Simulation summary

* Mg2TlSn2As5 (P1), Ge on Tl's site: a hydrogen-like model (on r²SCAN+rVV10's band mass) (remark: a hydrogen-like estimate) germanium donor binding energy 0.01 eV, deepest defect level measured from the nearest band edge 0.01 eV